{"compound": "Ru2PtTi", "space_group": "P4/mmm", "method": "r²SCAN", "phonon contribution to the basal-plane electrical resistivity at 300 K [μΩ cm]": 19.22, "c-axis electron-phonon resistivity at 300 K [μΩ cm]": 21.71, "electron-phonon coupling constant λ": 0.780, "mean free path le of conduction electrons at 300 K [nm]": 3.889}
{"compound": "Rh2ScSi2", "space_group": "I4/mmm", "system": "on the lattice of ScCu2Si2", "method": "r²SCAN", "phonon contribution to the basal-plane electrical resistivity at 300 K [μΩ cm]": 17.25, "c-axis electron-phonon resistivity at 300 K [μΩ cm]": 7.402, "electron-phonon coupling constant λ": 0.241, "mean free path le of conduction electrons at 300 K [nm]": 12.71}
{"compound": "YScCTe", "space_group": "P-6m2", "system": "on the lattice of YScCSe", "method": "GGA-PBEsol", "phonon contribution to the basal-plane electrical resistivity at 300 K [μΩ cm]": 22.46, "electron-phonon coupling constant λ": 0.212, "mean free path le of conduction electrons at 300 K [nm]": 11.26}
{"compound": "RhRuZrMg", "space_group": "P4mm", "method": "r²SCAN", "phonon contribution to the basal-plane electrical resistivity at 300 K [μΩ cm]": 8.581, "c-axis electron-phonon resistivity at 300 K [μΩ cm]": 7.271, "electron-phonon coupling constant λ": 0.175, "mean free path le of conduction electrons at 300 K [nm]": 17.08}
{"compound": "Al5Cu4Ir", "space_group": "P4/m", "method": "r²SCAN", "phonon contribution to the basal-plane electrical resistivity at 300 K [μΩ cm]": 14.66, "c-axis electron-phonon resistivity at 300 K [μΩ cm]": 13.31, "electron-phonon coupling constant λ": 0.427, "mean free path le of conduction electrons at 300 K [nm]": 11.69}
{"compound": "In2Sc4CN", "space_group": "P-3m1", "method": "r²SCAN", "phonon contribution to the basal-plane electrical resistivity at 300 K [μΩ cm]": 18.59, "c-axis electron-phonon resistivity at 300 K [μΩ cm]": 857.0, "electron-phonon coupling constant λ": 0.373, "mean free path le of conduction electrons at 300 K [nm]": 7.714}
{"compound": "Ti2CN", "space_group": "P3m1", "method": "r²SCAN", "phonon contribution to the basal-plane electrical resistivity at 300 K [μΩ cm]": 19.84, "c-axis electron-phonon resistivity at 300 K [μΩ cm]": 26.43, "electron-phonon coupling constant λ": 0.537, "mean free path le of conduction electrons at 300 K [nm]": 5.909}
{"compound": "VP", "space_group": "P-6m2", "method": "r²SCAN", "phonon contribution to the basal-plane electrical resistivity at 300 K [μΩ cm]": 33.46, "c-axis electron-phonon resistivity at 300 K [μΩ cm]": 16.89, "electron-phonon coupling constant λ": 0.123, "mean free path le of conduction electrons at 300 K [nm]": 13.48}
{"compound": "Pt2TaScCa", "space_group": "I-4m2", "method": "r²SCAN", "phonon contribution to the basal-plane electrical resistivity at 300 K [μΩ cm]": 32.43, "c-axis electron-phonon resistivity at 300 K [μΩ cm]": 29.99, "electron-phonon coupling constant λ": 0.253, "mean free path le of conduction electrons at 300 K [nm]": 10.39}
{"compound": "Rh4ZrMg2Ge", "space_group": "P4/mmm", "method": "r²SCAN", "phonon contribution to the basal-plane electrical resistivity at 300 K [μΩ cm]": 15.64, "c-axis electron-phonon resistivity at 300 K [μΩ cm]": 13.34, "electron-phonon coupling constant λ": 0.159, "mean free path le of conduction electrons at 300 K [nm]": 21.86}
{"compound": "Ag3Pt5", "space_group": "R-3m", "system": "on the lattice of Pt5Pd3", "method": "GGA-PBEsol", "phonon contribution to the basal-plane electrical resistivity at 300 K [μΩ cm]": 5.587, "c-axis electron-phonon resistivity at 300 K [μΩ cm]": 7.311, "electron-phonon coupling constant λ": 0.205, "mean free path le of conduction electrons at 300 K [nm]": 14.28}
{"compound": "Pd5InSb", "space_group": "P4/mmm", "method": "r²SCAN", "phonon contribution to the basal-plane electrical resistivity at 300 K [μΩ cm]": 16.03, "c-axis electron-phonon resistivity at 300 K [μΩ cm]": 11.40, "electron-phonon coupling constant λ": 0.136, "mean free path le of conduction electrons at 300 K [nm]": 24.90}